Relaxed structures from a DFT study of these cases:
- tetrakis(dimethylamido)hafnium adsorbed on a full inhibitor layer of 1,2-ethanedithiol (bound by ethanedithiol → C2H5S2* + ½ H2; 3.4 per nm²) on bare W(110)
- the reaction Hf(NMe2)4 → Hf(NMe2)3* + NMe2* (Hf(NMe2)4 = tetrakis(dimethylamido)hafnium) at a full inhibitor layer of 1,2-ethanedithiol (bound by ethanedithiol → C2H5S2* + ½ H2; 3.4 per nm²) on bare W(110)
- the reaction Hf(NMe2)4 → C8H23HfN4* + H* (by C-H scission; Hf(NMe2)4 = tetrakis(dimethylamido)hafnium) at a full inhibitor layer of 1,2-ethanedithiol (bound by ethanedithiol → C2H5S2* + ½ H2; 3.4 per nm²) on bare W(110)
- the reaction [C2H4S2]H* + Hf(NMe2)4 → [C2H4S2]Hf(NMe2)3* + HNMe2 (Hf(NMe2)4 = tetrakis(dimethylamido)hafnium) at a full inhibitor layer of 1,2-ethanedithiol (bound by ethanedithiol → C2H5S2* + ½ H2; 3.4 per nm²) on bare W(110)
- tetrakis(dimethylamido)hafnium adsorbed on a full inhibitor layer of 1,2-ethanedithiol (bound by ethanedithiol → C2H5S2* + ½ H2; 3.4 per nm²), less one molecule per cell, on bare W(110)
- the reaction [C2H4S2]H* + Hf(NMe2)4 → [C2H4S2]Hf(NMe2)3* + HNMe2 (Hf(NMe2)4 = tetrakis(dimethylamido)hafnium) at a full inhibitor layer of 1,2-ethanedithiol (bound by ethanedithiol → C2H5S2* + ½ H2; 3.4 per nm²), less one molecule per cell, on bare W(110)
- the reaction Hf(NMe2)4 → C8H23HfN4* + H* (by C-H scission; Hf(NMe2)4 = tetrakis(dimethylamido)hafnium) at a full inhibitor layer of 1,2-ethanedithiol (bound by ethanedithiol → C2H5S2* + ½ H2; 3.4 per nm²), less one molecule per cell, on bare W(110)
- the reaction Hf(NMe2)4 → Hf(NMe2)3* + NMe2* (Hf(NMe2)4 = tetrakis(dimethylamido)hafnium) at a full inhibitor layer of 1,2-ethanedithiol (bound by ethanedithiol → C2H5S2* + ½ H2; 3.4 per nm²), less one molecule per cell, on bare W(110)

They can include metastable forms and reference structures, such as a clean host or a free molecule. Learned potentials proposed many of the starting structures, and made any amorphous part.

A slab (C16H42HfN3S10W84), relaxed in r2SCAN+rVV10 with the first 42 atoms held:
156
Lattice="12.9382 0 0 -5.9863 11.47 0 0 0 30" pbc="T T F"
W 3.862 0.273 6
W 11.586 0.819 6
W 6.373 1.365 6
W 1.159 1.912 6
W 8.883 2.458 6
W 3.669 3.004 6
W -1.545 3.55 6
W 6.179 4.096 6
W 0.965 4.643 6
W 8.69 5.189 6
W 3.476 5.735 6
W -1.738 6.281 6
W 5.986 6.827 6
W 0.772 7.374 6
W 8.497 7.92 6
W 3.283 8.466 6
W -1.931 9.012 6
W 5.793 9.558 6
W 0.579 10.104 6
W -4.635 10.651 6
W 3.09 11.197 6
W 0 0 8.235
W 7.724 0.546 8.235
W 2.51 1.092 8.235
W 10.235 1.639 8.235
W 5.021 2.185 8.235
W -0.193 2.731 8.235
W 7.531 3.277 8.235
W 2.317 3.823 8.235
W 10.042 4.37 8.235
W 4.828 4.916 8.235
W -0.386 5.462 8.235
W 7.338 6.008 8.235
W 2.124 6.554 8.235
W -3.09 7.101 8.235
W 4.635 7.647 8.235
W -0.579 8.193 8.235
W 7.145 8.739 8.235
W 1.931 9.285 8.235
W -3.283 9.832 8.235
W 4.441 10.378 8.235
W -0.772 10.924 8.235
W 3.664 3.018 10.442
W 3.86 0.269 10.468
W 11.585 0.822 10.48
W 6.379 1.368 10.479
W 1.174 1.908 10.457
W 8.877 2.464 10.472
W -1.529 3.543 10.46
W 6.168 4.095 10.465
W 0.954 4.638 10.464
W 8.685 5.188 10.485
W 3.487 5.732 10.472
W -1.74 6.282 10.455
W 5.99 6.828 10.483
W 0.766 7.369 10.481
W 8.496 7.929 10.487
W 3.28 8.467 10.489
W -1.943 9.012 10.473
W 5.778 9.542 10.474
W 0.591 10.098 10.472
W -4.66 10.641 10.46
W 3.098 11.198 10.472
W 2.517 1.07 12.582
W 5.049 2.162 12.635
W 10.054 4.362 12.645
W 7.297 5.997 12.623
W 2.107 6.529 12.618
W -5.948 11.453 12.591
W 7.645 0.561 12.677
W 10.268 1.632 12.66
W -0.165 2.712 12.683
W 7.543 3.304 12.702
W 2.364 3.795 12.664
W 4.818 4.944 12.678
W -0.377 5.421 12.693
W -3.052 7.107 12.67
W 4.595 7.685 12.73
W -0.603 8.139 12.65
W 7.169 8.762 12.675
W 1.939 9.334 12.656
W -3.261 9.854 12.709
W 4.432 10.393 12.698
W -0.792 10.92 12.665
S 8.249 7.425 14.478
S 1.027 7.719 14.451
S 6.266 1.415 14.607
S 8.874 3.881 14.668
S -0.119 4.055 14.702
H 2.316 9.955 14.682
S -1.841 10.078 14.708
S 10.255 0.323 14.768
S 3.531 3.945 14.77
H -0.295 0.77 15.03
H 3.364 0.866 15.249
S 4.515 7.73 15.205
C 1.967 9.101 15.324
H 6.669 5.752 15.397
H 6.819 2.333 15.492
H 9.251 2.854 15.502
H -1.181 3.864 15.554
H 2.178 5.837 15.62
H 4.219 6.48 15.636
C 11.835 0.499 15.728
C 3.986 0.123 15.765
C 7.609 6.171 15.773
H 6.27 9.866 15.789
C 2.386 4.822 15.959
H 1.217 9.553 15.978
C 5.327 0.684 16.112
C 1.1 4.048 16.144
C 8.619 5.103 16.071
C 3.133 8.575 16.124
H 9.612 5.518 16.265
H 11.702 1.345 16.41
H 1.283 2.991 16.357
C 6.18 10.704 16.484
H 3.616 9.412 16.631
H 0.004 11.417 16.571
H 7.406 6.775 16.662
H -2.532 11.27 16.664
H 5.23 1.556 16.765
H 8.303 4.494 16.923
H 2.907 4.854 16.924
H 2.803 7.852 16.875
H 0.51 4.487 16.953
H -3.254 8.076 17.019
H 5.406 10.483 17.222
H -1.613 8.643 17.256
S -5.138 10.929 17.324
C -2.429 8.092 17.744
H -2.092 7.055 17.896
H 5.064 7.522 18.204
H 6.69 5.593 18.484
N -2.836 8.711 18.995
H 5.455 9.039 19.022
N 6.991 7.595 19.088
C 5.583 7.947 19.075
Hf -4.776 9.24 19.081
H 8.269 5.948 19.215
C 7.203 6.179 19.262
H -0.923 9.426 19.522
C -1.745 8.822 19.934
H 5.066 7.608 19.985
H 2.161 0.214 20.193
H 6.819 5.831 20.232
H -1.327 7.836 20.185
H -2.086 9.29 20.859
N -5.017 10.094 20.891
C -4.391 11.389 21.084
H 0.852 0.707 21.271
H 6.717 8.692 21.873
H -3.691 11.377 21.932
C 7.166 9.672 22.047
H 6.359 10.381 22.286
H 7.804 9.597 22.94

A slab (C16H44HfN4S8W84), relaxed in r2SCAN+rVV10 with the first 42 atoms held:
157
Lattice="12.9382 0 0 -5.9863 11.47 0 0 0 30" pbc="T T F"
W 3.862 0.273 6
W 11.586 0.819 6
W 6.373 1.365 6
W 1.159 1.912 6
W 8.883 2.458 6
W 3.669 3.004 6
W -1.545 3.55 6
W 6.179 4.096 6
W 0.965 4.643 6
W 8.69 5.189 6
W 3.476 5.735 6
W -1.738 6.281 6
W 5.986 6.827 6
W 0.772 7.374 6
W 8.497 7.92 6
W 3.283 8.466 6
W -1.931 9.012 6
W 5.793 9.558 6
W 0.579 10.104 6
W -4.635 10.651 6
W 3.09 11.197 6
W 0 0 8.235
W 7.724 0.546 8.235
W 2.51 1.092 8.235
W 10.235 1.639 8.235
W 5.021 2.185 8.235
W -0.193 2.731 8.235
W 7.531 3.277 8.235
W 2.317 3.823 8.235
W 10.042 4.37 8.235
W 4.828 4.916 8.235
W -0.386 5.462 8.235
W 7.338 6.008 8.235
W 2.124 6.554 8.235
W -3.09 7.101 8.235
W 4.635 7.647 8.235
W -0.579 8.193 8.235
W 7.145 8.739 8.235
W 1.931 9.285 8.235
W -3.283 9.832 8.235
W 4.441 10.378 8.235
W -0.772 10.924 8.235
W 3.865 0.273 10.456
W 11.577 0.832 10.479
W 6.378 1.368 10.481
W 1.164 1.906 10.458
W 8.878 2.459 10.477
W 3.669 3.018 10.45
W -1.526 3.55 10.473
W 6.161 4.097 10.457
W 0.954 4.635 10.472
W 8.688 5.177 10.481
W 3.467 5.735 10.475
W -1.743 6.279 10.463
W 5.988 6.846 10.49
W 0.764 7.364 10.479
W 8.498 7.918 10.484
W 3.295 8.474 10.473
W -1.931 9.002 10.477
W 5.799 9.565 10.484
W 0.596 10.105 10.458
W -4.657 10.627 10.462
W 3.103 11.199 10.466
W 0.066 0.052 12.628
W 2.546 1.083 12.577
W 7.285 5.991 12.613
W 2.125 6.582 12.606
W 4.604 7.676 12.635
W -0.58 8.161 12.646
W 1.908 9.291 12.609
W -3.255 9.833 12.633
W 7.668 0.546 12.679
W 10.274 1.644 12.662
W 5.046 2.142 12.657
W -0.149 2.721 12.724
W 7.532 3.282 12.685
W 2.373 3.768 12.653
W 10.052 4.359 12.656
W 4.814 4.969 12.697
W -0.358 5.475 12.693
W -3.077 7.086 12.664
W 4.381 10.387 12.696
W -0.762 10.895 12.673
W 7.119 8.743 12.836
S 8.23 7.213 14.535
S 6.262 1.304 14.602
S -1.825 9.862 14.62
S 9.93 0.299 14.708
S 8.819 3.797 14.664
S 3.564 4.147 14.734
S -0.051 4.183 14.701
S 7.173 10.322 14.675
H 2.179 6.158 15.113
H 3.453 0.592 15.38
H -4.633 10.403 15.435
H 6.895 2.129 15.529
H 9.182 2.729 15.45
H 6.54 5.715 15.473
H 1.854 9.756 15.458
H -1.072 4.012 15.61
H 11.989 1.164 15.729
C 2.431 5.259 15.697
C 7.518 6.033 15.841
H -1.955 7.213 15.767
C -1.865 11.306 15.815
H 1.302 8.136 15.888
C 11.291 0.367 16
H 5.283 9.667 16.03
C 5.478 0.405 16.094
C 1.201 4.477 16.089
C 8.422 4.877 16.144
H 2.995 8.592 16.144
C 5.989 10.498 16.097
C 1.956 8.951 16.211
H -0.337 6.919 16.359
H 0.205 11.11 16.411
H 1.462 3.483 16.46
H 9.389 5.202 16.531
H 2.952 5.592 16.6
H 7.392 6.652 16.734
C -1.383 6.993 16.677
H -2.303 10.905 16.735
H 5.421 1.198 16.846
H 0.616 5.011 16.842
H 10.785 0.618 16.936
H 7.951 4.196 16.86
H -1.685 5.991 17.037
H -3.452 8.647 17.037
H 6.602 10.395 16.997
H 2.386 11.36 17.303
N 1.619 9.399 17.547
N -1.553 8.005 17.699
C -2.943 8.292 17.949
H 3.525 10.197 17.992
C 2.463 10.493 17.978
H -3.492 7.397 18.29
Hf 0.166 8.511 18.673
H -3.048 9.056 18.725
H -0.87 11.034 18.771
H 2.553 5.452 18.917
H 2.973 7.172 19.047
H 2.192 10.816 18.988
H 0.243 4.751 19.258
N 0.942 6.751 19.352
C 2.337 6.386 19.461
H -0.977 5.962 19.695
C 0.075 5.686 19.816
C -0.793 10.969 19.866
H 5.836 0.332 20.188
N -0.264 9.68 20.267
H -1.801 11.149 20.271
H 2.636 6.219 20.507
H 0.242 5.457 20.879
C -0.134 9.549 21.697
H 0.269 8.566 21.949
H 0.541 10.311 22.115
H -1.102 9.662 22.206

A slab (C16H44HfN4S8W84), relaxed in r2SCAN+rVV10 with the first 42 atoms held:
157
Lattice="12.9382 0 0 -5.9863 11.47 0 0 0 30" pbc="T T F"
W 3.862 0.273 6
W 11.586 0.819 6
W 6.373 1.365 6
W 1.159 1.912 6
W 8.883 2.458 6
W 3.669 3.004 6
W -1.545 3.55 6
W 6.179 4.096 6
W 0.965 4.643 6
W 8.69 5.189 6
W 3.476 5.735 6
W -1.738 6.281 6
W 5.986 6.827 6
W 0.772 7.374 6
W 8.497 7.92 6
W 3.283 8.466 6
W -1.931 9.012 6
W 5.793 9.558 6
W 0.579 10.104 6
W -4.635 10.651 6
W 3.09 11.197 6
W 0 0 8.235
W 7.724 0.546 8.235
W 2.51 1.092 8.235
W 10.235 1.639 8.235
W 5.021 2.185 8.235
W -0.193 2.731 8.235
W 7.531 3.277 8.235
W 2.317 3.823 8.235
W 10.042 4.37 8.235
W 4.828 4.916 8.235
W -0.386 5.462 8.235
W 7.338 6.008 8.235
W 2.124 6.554 8.235
W -3.09 7.101 8.235
W 4.635 7.647 8.235
W -0.579 8.193 8.235
W 7.145 8.739 8.235
W 1.931 9.285 8.235
W -3.283 9.832 8.235
W 4.441 10.378 8.235
W -0.772 10.924 8.235
W 3.866 0.272 10.458
W 11.577 0.832 10.479
W 6.378 1.368 10.482
W 1.165 1.905 10.458
W 8.878 2.46 10.477
W 3.669 3.018 10.45
W -1.525 3.55 10.473
W 6.161 4.097 10.457
W 0.954 4.635 10.472
W 8.688 5.178 10.481
W 3.467 5.735 10.474
W -1.744 6.278 10.461
W 5.989 6.846 10.49
W 0.764 7.364 10.478
W 8.498 7.918 10.485
W 3.296 8.474 10.473
W -1.931 9.003 10.476
W 5.799 9.565 10.485
W 0.597 10.106 10.457
W -4.656 10.627 10.463
W 3.103 11.198 10.468
W 0.065 0.051 12.628
W 2.545 1.085 12.577
W 7.285 5.991 12.614
W 2.125 6.584 12.607
W 4.603 7.677 12.635
W -0.578 8.158 12.634
W 1.906 9.291 12.611
W -3.252 9.832 12.638
W 7.667 0.549 12.68
W 10.274 1.645 12.661
W 5.045 2.145 12.654
W -0.15 2.721 12.723
W 7.532 3.284 12.684
W 2.372 3.769 12.653
W 10.053 4.359 12.654
W 4.815 4.97 12.697
W -0.357 5.473 12.692
W -3.074 7.09 12.664
W 4.379 10.387 12.696
W -0.762 10.891 12.685
W 7.12 8.745 12.834
S 8.232 7.213 14.535
S 6.251 1.318 14.603
S 9.928 0.301 14.708
S 8.823 3.795 14.664
S -0.052 4.184 14.701
S 3.561 4.15 14.735
S -1.853 9.923 14.651
S 7.171 10.323 14.676
H 2.176 6.166 15.116
H 3.418 0.687 15.332
H 9.187 2.726 15.449
H -4.636 10.406 15.436
H 6.891 2.143 15.524
H 6.543 5.706 15.473
H 1.83 9.796 15.456
H -1.074 4.015 15.608
H 11.987 1.166 15.726
C 2.428 5.264 15.698
H -1.905 7.267 15.743
C 7.521 6.029 15.84
C -1.929 11.395 15.8
H 1.277 8.18 15.896
C 11.288 0.37 15.997
H 5.28 9.669 16.03
C 5.418 0.471 16.102
C 1.197 4.485 16.09
C 8.429 4.878 16.144
C 5.985 10.5 16.097
H 2.968 8.64 16.161
C 1.928 8.999 16.217
H -0.318 6.932 16.4
H 1.457 3.492 16.468
H 9.397 5.208 16.525
H 0.121 11.167 16.451
H 2.95 5.597 16.601
H 7.392 6.648 16.733
C -1.376 7.023 16.673
H -2.402 11.029 16.718
H 5.363 1.284 16.833
H 0.61 5.022 16.838
H 10.782 0.622 16.933
H 7.965 4.197 16.864
H -1.709 6.023 17.005
H -3.446 8.682 17.002
H 6.598 10.398 16.997
H 2.33 11.423 17.276
N 1.579 9.459 17.546
N -1.568 8.023 17.703
C -2.963 8.314 17.922
H 3.473 10.282 17.992
C 2.409 10.567 17.966
H -3.523 7.417 18.238
Hf 0.141 8.551 18.677
H -3.082 9.068 18.704
H -0.934 11.065 18.767
H 2.612 5.574 18.934
H 2.127 10.904 18.968
H 2.966 7.304 19.109
H 0.326 4.781 19.239
N 0.945 6.806 19.362
C 2.35 6.488 19.493
H -0.949 5.942 19.658
C 0.11 5.705 19.8
C -0.861 11.001 19.862
H 5.748 0.378 20.189
N -0.306 9.724 20.265
H -1.874 11.158 20.262
H 2.633 6.309 20.541
H 0.263 5.474 20.865
C -0.181 9.595 21.696
H 0.239 8.62 21.95
H 0.477 10.369 22.118
H -1.154 9.689 22.199

A slab (C16H44HfN4S8W84), relaxed in r2SCAN+rVV10 with the first 42 atoms held:
157
Lattice="12.9382 0 0 -5.9863 11.47 0 0 0 30" pbc="T T F"
W 3.862 0.273 6
W 11.586 0.819 6
W 6.373 1.365 6
W 1.159 1.912 6
W 8.883 2.458 6
W 3.669 3.004 6
W -1.545 3.55 6
W 6.179 4.096 6
W 0.965 4.643 6
W 8.69 5.189 6
W 3.476 5.735 6
W -1.738 6.281 6
W 5.986 6.827 6
W 0.772 7.374 6
W 8.497 7.92 6
W 3.283 8.466 6
W -1.931 9.012 6
W 5.793 9.558 6
W 0.579 10.104 6
W -4.635 10.651 6
W 3.09 11.197 6
W 0 0 8.235
W 7.724 0.546 8.235
W 2.51 1.092 8.235
W 10.235 1.639 8.235
W 5.021 2.185 8.235
W -0.193 2.731 8.235
W 7.531 3.277 8.235
W 2.317 3.823 8.235
W 10.042 4.37 8.235
W 4.828 4.916 8.235
W -0.386 5.462 8.235
W 7.338 6.008 8.235
W 2.124 6.554 8.235
W -3.09 7.101 8.235
W 4.635 7.647 8.235
W -0.579 8.193 8.235
W 7.145 8.739 8.235
W 1.931 9.285 8.235
W -3.283 9.832 8.235
W 4.441 10.378 8.235
W -0.772 10.924 8.235
W 3.666 3.019 10.443
W 3.867 0.273 10.451
W 11.577 0.832 10.466
W 6.38 1.365 10.477
W 1.168 1.905 10.453
W 8.874 2.462 10.47
W -1.526 3.55 10.463
W 6.162 4.099 10.46
W 0.952 4.634 10.46
W 8.683 5.18 10.484
W 3.47 5.734 10.476
W -1.745 6.275 10.454
W 5.993 6.845 10.499
W 0.774 7.379 10.481
W 8.495 7.918 10.489
W 3.299 8.471 10.48
W -1.934 9.002 10.472
W 5.795 9.558 10.493
W 0.595 10.106 10.456
W -4.652 10.626 10.461
W 3.095 11.182 10.49
W 0.083 0.046 12.618
W 2.552 1.083 12.57
W 10.283 1.654 12.645
W 5.048 2.146 12.641
W 7.286 5.989 12.625
W 2.108 6.544 12.597
W -0.604 8.146 12.61
W -3.237 9.828 12.632
W 7.654 0.554 12.675
W -0.149 2.709 12.7
W 7.536 3.291 12.692
W 2.367 3.773 12.651
W 10.049 4.36 12.65
W 4.812 4.959 12.683
W -0.37 5.435 12.686
W -3.082 7.084 12.668
W 4.586 7.694 12.675
W 4.406 10.408 12.7
W -0.773 10.908 12.673
W 7.124 8.751 12.836
W 1.944 9.314 12.789
H 1.047 7.837 13.619
S 8.249 7.234 14.544
S 6.246 1.368 14.611
S 10.109 0.392 14.728
S 8.855 3.799 14.668
S -0.073 4.115 14.689
S 3.568 4.061 14.737
H 3.919 7.293 14.707
S -1.862 10.021 14.674
S 7.271 10.366 14.691
C 1.917 9.444 15.087
H 3.359 0.809 15.241
H 2.154 6.027 15.276
H 0.83 9.448 15.301
H 2.312 10.432 15.335
H 9.229 2.73 15.447
H 4.537 8.825 15.388
H -4.481 10.404 15.355
H 12.196 1.377 15.528
H 6.84 2.245 15.513
H 6.609 5.665 15.489
H -1.105 3.927 15.582
C 3.865 7.996 15.622
C 3.975 0.061 15.762
C 2.413 5.085 15.775
C 7.575 6.028 15.849
H -0.109 6.776 15.835
H -1.759 7.38 15.815
C 11.514 0.625 15.934
N 2.537 8.394 15.901
C 5.316 0.624 16.112
C 1.182 4.273 16.09
C 8.535 4.915 16.139
C 6.242 10.801 16.203
H 1.434 3.246 16.368
H 9.517 5.288 16.441
H 4.285 7.396 16.436
H 5.563 9.982 16.435
C -0.953 7.04 16.481
H -0.008 11.354 16.571
H 2.918 5.342 16.713
H 7.429 6.641 16.744
H -2.522 11.204 16.674
H 11.042 1.003 16.847
H 5.213 1.49 16.773
H 8.14 4.249 16.913
H 0.601 4.739 16.889
H -1.299 6.113 16.977
H 6.98 10.895 17.005
H 8.716 0.021 17.092
N -0.572 8.05 17.441
H -2.491 8.919 17.477
Hf 1.394 8.578 17.577
C 8.327 0.114 18.108
H 7.675 1.004 18.129
C -1.716 8.546 18.167
N 1.631 10.391 18.501
H 9.172 0.326 18.784
H -2.185 7.758 18.779
H -1.434 9.365 18.834
N 2.158 7.204 18.882
H 3.96 8.289 18.899
H 4.171 6.531 18.969
H 2.082 5.098 19.117
H 0.515 5.937 19.135
C 3.532 7.365 19.306
C 1.561 6.016 19.441
C 1.092 10.509 19.841
H 0.334 11.305 19.911
H 0.617 9.573 20.157
H 3.619 7.418 20.403
H 1.592 6.023 20.542
H 1.876 10.739 20.579

A slab (C16H44HfN4S8W84), relaxed in r2SCAN+rVV10 with the first 42 atoms held:
157
Lattice="12.9382 0 0 -5.9863 11.47 0 0 0 30" pbc="T T F"
W 3.862 0.273 6
W 11.586 0.819 6
W 6.373 1.365 6
W 1.159 1.912 6
W 8.883 2.458 6
W 3.669 3.004 6
W -1.545 3.55 6
W 6.179 4.096 6
W 0.965 4.643 6
W 8.69 5.189 6
W 3.476 5.735 6
W -1.738 6.281 6
W 5.986 6.827 6
W 0.772 7.374 6
W 8.497 7.92 6
W 3.283 8.466 6
W -1.931 9.012 6
W 5.793 9.558 6
W 0.579 10.104 6
W -4.635 10.651 6
W 3.09 11.197 6
W 0 0 8.235
W 7.724 0.546 8.235
W 2.51 1.092 8.235
W 10.235 1.639 8.235
W 5.021 2.185 8.235
W -0.193 2.731 8.235
W 7.531 3.277 8.235
W 2.317 3.823 8.235
W 10.042 4.37 8.235
W 4.828 4.916 8.235
W -0.386 5.462 8.235
W 7.338 6.008 8.235
W 2.124 6.554 8.235
W -3.09 7.101 8.235
W 4.635 7.647 8.235
W -0.579 8.193 8.235
W 7.145 8.739 8.235
W 1.931 9.285 8.235
W -3.283 9.832 8.235
W 4.441 10.378 8.235
W -0.772 10.924 8.235
W 3.665 3.021 10.444
W 3.864 0.277 10.451
W 11.574 0.831 10.471
W 6.376 1.365 10.482
W 1.162 1.907 10.452
W 8.873 2.458 10.471
W -1.529 3.546 10.47
W 6.161 4.097 10.459
W 0.95 4.635 10.462
W 8.685 5.179 10.484
W 3.467 5.734 10.477
W -1.744 6.274 10.455
W 5.992 6.843 10.498
W 0.774 7.384 10.482
W 8.499 7.92 10.496
W 3.301 8.474 10.47
W -1.929 9.008 10.48
W 5.804 9.561 10.486
W 0.6 10.112 10.452
W -4.653 10.627 10.461
W 3.094 11.184 10.481
W 0.07 0.046 12.622
W 2.541 1.093 12.572
W 5.041 2.151 12.644
W 2.361 3.775 12.644
W 10.04 4.339 12.646
W 7.292 5.985 12.623
W 2.116 6.569 12.585
W 4.613 7.672 12.643
W -0.572 8.161 12.622
W -3.25 9.84 12.644
W 7.645 0.536 12.67
W 10.262 1.629 12.66
W -0.162 2.713 12.703
W 7.53 3.282 12.691
W 4.813 4.949 12.696
W -0.364 5.446 12.704
W -3.085 7.08 12.682
W 4.405 10.388 12.672
W -0.799 10.895 12.675
W 7.132 8.744 12.84
W 1.913 9.257 12.759
H -1.354 6.883 13.754
S 6.244 1.374 14.605
S 8.228 7.214 14.554
H 2.027 9.995 14.559
S 10.022 0.322 14.735
S 8.842 3.781 14.664
S -0.106 4.113 14.692
S 3.522 4.085 14.744
S -1.876 10.022 14.7
S 7.252 10.358 14.686
H 3.909 7.131 14.861
C 1.691 8.88 14.889
H 4.427 8.806 15.146
H 2.068 6.042 15.17
H 3.374 0.827 15.263
H 0.672 9.041 15.299
H 9.21 2.712 15.448
H -4.513 10.42 15.374
H 6.836 2.254 15.506
H 6.58 5.658 15.497
H 12.095 1.319 15.551
H -1.153 3.966 15.574
C 3.864 7.98 15.598
C 2.356 5.147 15.735
C 3.983 0.069 15.776
H -0.807 7.003 15.817
C 11.429 0.546 15.946
C 7.55 6.008 15.859
N 2.51 8.349 15.89
C 5.342 0.609 16.105
C 1.13 4.348 16.099
C 8.494 4.88 16.144
C 6.184 10.729 16.185
H 1.383 3.342 16.445
H 5.521 9.885 16.369
H 9.471 5.237 16.475
H 4.371 7.635 16.504
H 0.021 11.317 16.523
H 2.865 5.476 16.647
H -2.508 11.224 16.696
H 5.269 1.459 16.789
H 7.412 6.617 16.757
C -1.239 6.976 16.82
H -2.181 7.543 16.78
H 10.96 0.901 16.869
H 8.077 4.205 16.898
H 0.542 4.869 16.859
H -1.493 5.927 17.05
H 6.899 10.811 17.008
H 3.23 10.774 17.347
H 8.158 0.685 17.604
Hf 1.498 8.393 17.682
N -0.321 7.508 17.796
C 2.542 11.224 18.069
N 1.462 10.313 18.383
H 6.083 0.363 18.925
N 2.699 7.335 18.941
H 9.101 0.039 18.967
H 4.092 8.911 19.004
H 1.531 5.604 19.12
H 4.808 7.296 19.131
C -0.851 7.438 19.144
H 3.277 5.314 19.187
H -1.775 8.024 19.255
C 0.526 10.898 19.316
H -1.08 6.401 19.435
C 3.939 7.909 19.419
C 2.478 6.013 19.481
H -0.304 10.216 19.515
H -0.125 7.821 19.873
H 1.005 11.139 20.278
H 3.954 8.002 20.516
H 2.447 6.02 20.581

A slab (C8H20S8W84), relaxed in r2SCAN+rVV10 with the first 42 atoms held:
120
Lattice="12.9382 0 0 -5.9863 11.47 0 0 0 25" pbc="T T F"
W 3.862 0.273 6
W 11.586 0.819 6
W 6.373 1.365 6
W 1.159 1.912 6
W 8.883 2.458 6
W 3.669 3.004 6
W -1.545 3.55 6
W 6.179 4.096 6
W 0.965 4.643 6
W 8.69 5.189 6
W 3.476 5.735 6
W -1.738 6.281 6
W 5.986 6.827 6
W 0.772 7.374 6
W 8.497 7.92 6
W 3.283 8.466 6
W -1.931 9.012 6
W 5.793 9.558 6
W 0.579 10.104 6
W -4.635 10.651 6
W 3.09 11.197 6
W 0 0 8.235
W 7.724 0.546 8.235
W 2.51 1.092 8.235
W 10.235 1.639 8.235
W 5.021 2.185 8.235
W -0.193 2.731 8.235
W 7.531 3.277 8.235
W 2.317 3.823 8.235
W 10.042 4.37 8.235
W 4.828 4.916 8.235
W -0.386 5.462 8.235
W 7.338 6.008 8.235
W 2.124 6.554 8.235
W -3.09 7.101 8.235
W 4.635 7.647 8.235
W -0.579 8.193 8.235
W 7.145 8.739 8.235
W 1.931 9.285 8.235
W -3.283 9.832 8.235
W 4.441 10.378 8.235
W -0.772 10.924 8.235
W 3.866 0.273 10.458
W 11.576 0.831 10.48
W 6.379 1.369 10.482
W 1.164 1.906 10.459
W 8.877 2.458 10.478
W 3.67 3.018 10.452
W -1.525 3.548 10.472
W 6.162 4.097 10.46
W 0.956 4.636 10.47
W 8.687 5.178 10.48
W 3.467 5.735 10.475
W -1.743 6.281 10.459
W 5.989 6.844 10.489
W 0.764 7.365 10.479
W 8.498 7.918 10.485
W 3.296 8.473 10.47
W -1.931 9.002 10.477
W 5.8 9.563 10.483
W 0.595 10.106 10.458
W -4.657 10.628 10.462
W 3.103 11.198 10.465
W 0.063 0.051 12.63
W 2.542 1.086 12.582
W 7.287 5.991 12.618
W 2.124 6.586 12.608
W 4.604 7.674 12.633
W 1.909 9.288 12.606
W -3.256 9.834 12.635
W 7.666 0.548 12.677
W 10.273 1.639 12.664
W 5.042 2.142 12.659
W -0.152 2.721 12.722
W 7.531 3.286 12.687
W 2.367 3.773 12.654
W 10.053 4.357 12.65
W 4.813 4.969 12.699
W -0.362 5.479 12.681
W -3.073 7.087 12.666
W -0.577 8.162 12.652
W 4.377 10.382 12.693
W -0.763 10.89 12.679
W 7.119 8.744 12.83
S 8.251 7.225 14.535
S 6.263 1.301 14.599
S -1.843 9.854 14.63
S 9.89 0.273 14.706
S 8.851 3.787 14.661
S -0.058 4.212 14.686
S 3.532 4.18 14.741
S 7.147 10.316 14.675
H 2.199 6.248 15.091
H 3.482 0.607 15.371
H 9.231 2.724 15.446
H -4.666 10.394 15.445
H 6.907 2.119 15.525
H 6.623 5.655 15.493
H -1.081 4.052 15.594
C 2.417 5.338 15.675
H 11.929 1.134 15.769
C 7.59 6.022 15.847
C -1.858 11.309 15.815
C 11.237 0.323 16.012
H 5.251 9.624 16.001
C 5.499 0.379 16.085
C 1.157 4.615 16.078
C 8.557 4.914 16.132
C 5.949 10.459 16.088
H 9.545 5.293 16.408
H 0.229 11.069 16.353
H 1.38 3.661 16.561
H 2.945 5.661 16.578
H 0.548 5.236 16.74
H 7.445 6.635 16.741
H -2.307 10.935 16.74
H 10.718 0.545 16.949
H 5.469 1.146 16.864
H 8.18 4.257 16.92
H 6.556 10.348 16.99
